Calculated properties

PBEsol ΔSCF on r2SCAN+rVV10 geometries gives a surface Ta atom (bonded to 5 N, and to I of the adsorbate; 0.6 Å below the adsorbate-free surface's top heavy atom; one of 2 alike) beside reacted SiH2I2 (split into H2ISi (on Ta) and I (on Ta)) on TaN(100) (cubic, clean, distorted) (adsorbed at a surface density of 0.65 × 10¹⁴ per cm²) (remark: its lab check passed, but had no case like this; the thin slab distorts; the surface is metastable, as it has a lower form; the slab is probably too thin, so it may be 0.4 eV off; other products may be lower) a XPS chemical shift of Ta 4f7/2 from the substrate component of -0.18 eV. PBEsol on r2SCAN geometries predicts that an additional ruthenium atom in the amorphous Al2SiO5 matrix (mean over the most stable site of each cell) (remark: not checked against measurements; a learned potential made the glass; this method may prefer other sites) has a (3+/2+) CTL above the VBM of 0.81 eV and a (2+/0) CTL above the VBM of 1.48 eV. rev-vdW-DF2 predicts that *MoOCl2 → *MoCl2 + *O on Mo3Si(110) (Si-terminated) has a Mo–O distance in the transition state, breaking bond of 2.75 Å, an imaginary frequency of the transition state (magnitude, rigid slab) of 65 cm⁻¹, a net charge on the adsorbate at the saddle point (Bader partitioning) of -1.55 e and an E_ZPE(TS) − E_ZPE(IS) of -0.01 eV. r2SCAN-D4/SMD//B3LYP-D4 predicts that H3PO4-assisted hydrolysis of the Si–O bond in Si(OH)3-OTi(OH)3 (titanium silicate cluster model) in aqueous solution (3 additional explicit water molecules, 1 M etchant, associative mechanism) (remark: this method missed its lab check; the metal has fewer neighbors than in many solids, so may react far more easily than its film; the metal may hold too few waters; forms with a further bridge, which can be much lower, were left out) has an activation free energy at 25 °C (largest rise from the reactants or any earlier minimum) of 69.3 kJ mol⁻¹ and a base-10 logarithm of the per-bond Eyring rate in s⁻¹ at 25 °C and an etchant concentration of 1 mol L⁻¹ of 0.6. r2SCAN with a full core hole predicts that an O atom (neighbours Ga at 1.86 Å (which has 4 O), In at 2.10 Å (5 O), In at 2.27 Å (6 O); 2.73 Å from the defect) at an O vacancy (charge +2; the missing O was bonded to 1 In, 1 Ga and 2 Zn; nearest metals Zn at 2.0 Å, Zn at 2.3 Å, In at 2.6 Å, Ga at 2.9 Å and Ga at 3.2 Å) in non-crystalline In–Ga–Zn oxide with [In]:[Ga]:[Zn] = 5:1:3 (broadening of 1 eV, energy axis shifted so the ZnO peak matches experiment) (remark: not checked against measurements; a learned potential made the glass; includes a lasting rearrangement of the glass) has an O K-edge absorption cross section at the 1st of 4 peaks of 1.19 Mb, an O K-edge XAS peak cross-section (peak 2 of 4) of 0.82 Mb, an O K-edge NEXAFS cross section at the 3rd of 4 maxima of 0.67 Mb and a maximum cross-section of the 4th of 4 peaks in the O K-edge absorption spectrum of 0.39 Mb. transition-state theory on HSE06-D3(BJ)//r2SCAN+rVV10 gives HfCl4 adsorbed on a full inhibitor layer of (dimethylamino)trimethylsilane (bound by SiMe3(NMe2) + H* → SiC3H9* + C2H7N; 3.4 per nm²), less one molecule per cell, on a-TiO2 slab with 4.1 surface OH per nm² (1.46 nm² surface unit cell) (remark: not checked against measurements; one patch of a glass that a learned potential made; with estimated vibrations) an Arrhenius desorption activation energy of the intact molecule at 250 °C of 1.93 eV, a log10(k_des/s⁻¹) for molecular desorption at 150 °C of -4.6, a log10(k_des/s⁻¹) for molecular desorption at 250 °C of -0.1 and a log10(k_des/s⁻¹) for molecular desorption at 350 °C of 2.8. ωB97M-V//ωB97X-D3(BJ) gives the gas-phase dissociative ionization e⁻ + Al(C5Me5)Me → Al(C5Me5) + CH3⁺ + 2 e⁻ (remark: not checked against measurements) a thermochemical threshold at 0 K of 10.74 eV. DD-RSH-CAM gives the point defect As_i in β-silicon nitride (P63/m, no. 176) a nearest-neighbor As-N distance (charge state +3) of 2.35 Å, a nearest-neighbor As-N distance (charge state +2) of 2.44 Å, a nearest-neighbor As-N distance (charge state +1) of 2.49 Å, a nearest-neighbor As-N distance (charge state 0) of 2.12 Å, a nearest-neighbor As-N distance (charge state -1) of 2.12 Å and a nearest-neighbor As-Si distance (charge state -3) of 2.33 Å. ωB97X-D3(BJ) predicts that gaseous ZnMe(OiPr)⁻ (doublet, anion of: isopropoxo(methyl)zinc) (remark: the ion is at best metastable) has a Zn–C interatomic distance (central atom to ligand) of 2.041 Å, a Zn–O distance of 1.923 Å and a ∠C–Zn–O of 121 degrees. DD-r2SCAN gives Mg on Si's site next to a vacancy of C in 4H-SiC (P63mc) (on the hexagonal site of C and the quasi-cubic site of Si, net spin 1 μB at charge -1 and 0 μB at charge -2, in a metastable form at charge -1) (remark: such values missed their lab check) a reorganisation energy λ for q = -1, starting at the q = -2 equilibrium geometry of 0.48 eV, a Huang–Rhys S of the final charge state -1 after a vertical transition at the geometry of charge state -2 of 9.8, an effective harmonic phonon energy of the q = -1 potential energy curve in the -1/-2 configuration coordinate diagram of 44 meV, a reorganisation energy λ for q = -2, starting at the q = -1 equilibrium geometry of 0.41 eV, a Huang–Rhys S of the final charge state -2 after a vertical transition at the geometry of charge state -1 of 8.2 and an effective harmonic phonon energy of the q = -2 potential energy curve in the -1/-2 configuration coordinate diagram of 43 meV. PBEsol on r2SCAN geometries gives Co diffusion by exchange with a vacancy in Ti2AlN (P63/mmc, no. 194) (occupying the Al lattice site, associated with a missing Al atom) a local magnetic moment on Co in the transition state of 0.41 μB. DFT-HSE06 predicts that the point defect F_O in quartz (silica) (P3221, no. 154) (charge-state-specific ground-state geometry) (remark: not checked against measurements) has an Ω_rel for q = -1 with EF at the valence-band maximum of -2.3 Å³, a relaxation volume in charge state -1 with the Fermi level at the conduction band minimum of -19.1 Å³, a dE_f/dε_∥ ((001) biaxial strain, tension positive, charge state -1, EF = E_VBM) of -1 meV/%, a strain sensitivity of the defect formation energy under [100] uniaxial tensile stress, signed minimum over orientations (q = -1, Fermi level at VBM) of -14 meV/% and an upper limit over orientations of the formation energy vs. tensile strain slope, uniaxial stress along [100], charge -1, Fermi energy at the valence band edge of 9 meV/%. transition-state theory on r2SCAN-D4//PBE0-D3(BJ) predicts that the gas-phase reaction NiHF → Ni + HF (remark: not checked against measurements) has a base-10 logarithm of the high-pressure limiting rate constant (in s⁻¹) at 200 °C of -5.9, a base-10 logarithm of the high-pressure limiting rate constant (in s⁻¹) at 300 °C of -2.5 and a base-10 logarithm of the high-pressure limiting rate constant (in s⁻¹) at 400 °C of -0.1. r2SCAN+rVV10 gives hexafluorobutadiene adsorbed on amorphous HfO2 with 6.7 OH per nm² (not dissociated, surface concentration 0.84E14 cm-2) (remark: one small patch, and a learned potential made the glass) an E_def,surf of 0.03 eV, a distortion energy of the adsorbate, E_dist,ads of 0.08 eV, an interaction energy of the strained adsorbate and surface in the distortion/interaction analysis of -0.97 eV and an adsorption energy contribution from nonlocal vdW correlation of -0.56 eV. DD-r2SCAN predicts that a vacancy of P in zinc-blende InP (F-43m) (net spin 0 μB at charge +3 and 1 μB at charge +2) (remark: one charge is never the lowest (negative U)) has an offset ΔQ of the potential energy curve minima for charge states +3 and +2 of 7.00 amu^½ Å and a ΔR_max between charge states +3 and +2 of 0.34 Å. optB88-vdW//rev-vdW-DF2 gives the breakup of surface-bound CCHCHCHC into adsorbed CHCHCHC and a C adatom on the (111) face of rhodium already carrying 4.0 nitrogen atoms per square nanometer (1.01 nm² surface supercell) (remark: not checked against measurements; the layer rearranges into a higher form than its reference, and a lower one may exist) a ΔE_rxn (species adsorbed separately) of 1.15 eV. PBE0-D3(BJ)//ωB97X-D3(BJ) gives Br⁻ production by DEA to gas-phase CoBr(CO)3 with Co(CO)3 as the neutral fragment (remark: not checked against measurements; a ground state's spin is unsure) a thermochemical threshold at 0 K of -0.29 eV. DFT-HSE06 predicts that the F_O–Li_Zn complex in InGaZnO4 (IGZO) (P2/m, no. 10) (Ga and Zn ordered in rows, charge +2, spin 1, on the O site with 3 In and 1 Zn at a mean 2.12 Å, about C1 symmetry, nucleus: In with 6 O at 2.14 to 2.23 Å, 4.56 Å from the atom with the most spin) has a CQ(¹¹⁵In) of 160 MHz, an EFG asymmetry (Vxx − Vyy)/Vzz of 0.86, a site spin magnetisation (Voronoi-cell integration) of -0.001 electrons, a site-projected net spin of s character (PAW sphere) of -0.001 electrons and an integrated d spin density inside the atomic PAW sphere of 0.001 electrons. DFT-HSE06 gives fluorine interstitial (F_i) in amorphous Ga-Zn oxide with Ga:Zn = 2:1 (fluoride site at q = -1, bond lengths F–Ga 1.96 Å and F–Zn 1.99 Å, EF at the CBM, referenced to ½F2) (remark: a learned potential made the glass; not checked against measurements; one site in one model) a formation energy in charge state -1 of -3.36 eV. r2SCAN on r2SCAN+rVV10 geometries predicts that a vacuum-separated ZrO2 (101) slab containing 5 cation planes and constructed from the tetragonal structure (space group P42/nmc) (Miller indices referred to a 3.6 × 3.6 × 5.2 Å cell, 2 H2O adsorbed per 45 Å² surface cell on each side) (remark: not checked against measurements; sensitive to the arrangement of H) has an unsigned vacuum potential jump ΔV_vac between opposite faces of 0.00 eV. DFT-r2SCAN predicts that an O atom (bonded to 1 Ga and 2 Zn; 1.49 Å from the defect) at interstitial H (charge -1; as a hydroxyl; nearest metals Ga at 2.4 Å, Zn at 2.5 Å, In at 2.6 Å, Zn at 2.7 Å and Ga at 3.1 Å) in non-crystalline In–Ga–Zn oxide with [In]:[Ga]:[Zn] = 2:1:1 (remark: such values missed their lab check; a learned potential made the glass; metals trap two of the electrons, and in HSE06 such forms are almost never as stable as charge +1; includes a lasting rearrangement of the glass) has an oxygen-17 quadrupolar coupling C_Q of 3.69 MHz and an electric-field-gradient (EFG) asymmetry η of 0.83. LAK + Landauer transport predicts that the C11b WSi2(110) / 7 atomic planes of N-terminated rock-salt TiN(111) / C11b WSi2(110) junction (listed from the bottom up, matched at 3:7:3 surface cells, strained by up to 1%, each crystal's close-packed rows turned from the last one's by 19° then 19°) (remark: the same calculation in r2SCAN missed its lab check on sharp joins of pure metals; an idealized interface; sensitive to the cell, as the crystal has few channels) has a specific resistance of 12.1 fΩ m², a mean electron reflectivity of 61.0 % and a G/A (Landauer) of 0.05054 ×10¹⁵ S/m². CCSD(T)//ωB97X-D3(BJ) gives the reaction GeH2(NH2)2(g) → GeH(NH2)2(g) + H(g) (remark: not checked against measurements) a dissociation energy at 0 K of 3.51 eV. DFT-r2SCAN predicts that the point defect Rh_Ga in wurtzite gallium nitride (P63mc, no. 186) (net charge +2 e) has an on-site IFC of Rh (softest axis) of 18.3 eV/Å², a middle eigenvalue of the on-site force-constant matrix of Rh of 20.7 eV/Å² and an on-site force constant of Rh along the stiffest direction of 20.7 eV/Å². transition-state theory on r2SCAN+rVV10 predicts that butanal adsorbed on AlN(0001) with every outermost Al atom capped, 75% by NH2 and 25% by NH3 (1.00 nm² surface unit cell) (remark: not checked against measurements; a lower, reacted state exists; the polar slab has an unscreened field) has an Arrhenius desorption activation energy of the intact molecule at 250 °C of 0.39 eV, a lg(A/s⁻¹) for desorption of the undissociated molecule, T = 250 °C of 16.5, a log10(k_des/s⁻¹) for molecular desorption at 150 °C of 11.7 and a log10(k_des/s⁻¹) for molecular desorption at 250 °C of 12.7. RPBE//rev-vdW-DF2 predicts that CH3NCH on CsCl-type RuSi(110) terminated by both Ru and Si (remark: the same calculation in rev-vdW-DF2 missed its lab check) has a formation energy (gas-phase references: CH4, NH3, H2) of 3.17 eV. r2SCAN+rVV10 gives hexafluorobutadiene adsorbed on bare NiSi(010), in the setting Pnma, whose b is the shortest axis (not dissociated, surface concentration 0.89E14 cm-2) (remark: the thin slab distorts; the surface is metastable, as it has a lower form; at best metastable, as a reacted form is lower in r2SCAN+rVV10) a shortest C_ads–Si_surf bond distance of 1.97 Å, a largest change in C–C bond distance upon adsorption of 0.175 Å and a largest change in C-F bond length on adsorption of 0.072 Å. DD-PBE0 gives a-Ga2O3 containing one V_O (180-atom supercell, sample 3, EF at the CBM, referenced to ½O2) (remark: a learned potential made the glass; not checked against measurements) a minimum formation energy among the sites for charge +2 of 4.59 eV and a minimum formation energy among the sites for charge 0 of 3.05 eV. r2SCAN+rVV10 gives a ferroelectric o-phase (Pca21) Hf0.5Zr0.5O2 (001) layer between two grounded N-terminated VN (111) contacts (8 cation planes thick, ordered alloy, rock-salt VN strained to fit the film, abrupt single-domain model, polarization counted from cubic fluorite, at the interface that the polarization points away from) (remark: not checked against measurements; an electrode reconstructed) a distance between the film's outermost cation plane and the first electrode plane of 3.74 Å, a vertical buckling in the electrode's terminating layer at the interface of 1.81 Å, an electrode Bader charge (half nearest the interface) of 2.16 e/nm², an average net charge on the film's outermost oxygen atoms from Bader analysis of -1.19 e and a maximum height of the film's O atoms above its outermost cation plane of 1.72 Å. rev-vdW-DF2//r2SCAN+rVV10 gives the etch step (*Si)SiCl3 + *Si-Cl → *Si-*Si + SiCl4(g), where the two that stay were already bonded before the step (SiCl4 leaving, with a neighbour's Cl; once the site has reacted with 2 HCl) on Si(100)-(2×1), with one Cl on each dimer atom (1.18 nm² cell) (remark: r2SCAN+rVV10 missed its lab check on barriers; includes the strain of a crowded layer) an energy barrier of 1.31 eV and an ETS − E_products(ads) of 0.67 eV. optB88-vdW//rev-vdW-DF2 gives the reaction Mo(CO)* → Mo* + CO* on Si-terminated Mo5Si3(110) (remark: this method puts whole depositions too far uphill) a ΔE_rxn (species adsorbed separately) of 0.74 eV. r2SCAN+rVV10 predicts that Ru(acac)3 adsorbed on the clean Co(0001) surface (not dissociated, surface concentration 0.68E14 cm-2) has a shortest C_ads–Co_surf bond distance of 1.99 Å, a shortest O_ads–Co_surf bond distance of 1.94 Å, a largest change in Ru-O bond length on adsorption of 0.143 Å, a largest change in C-O bond length on adsorption of 0.126 Å and a largest change in C–C bond distance upon adsorption of 0.062 Å.